First-principles data

SnTe (space group Pnma); rev-vdW-DF2; a-axis lattice constant: 12.31 Å; unit-cell parameter b: 4.498 Å; cell parameter along the c axis: 4.638 Å; ρ: 6.373 g/cc; average nearest-neighbor distance: 2.973 Å; average distance between Sn and its 3 nearest neighbours: 3.022 Å [experiment: SnTe (Fm-3m): density 6.45 g/cm³ (298 K)]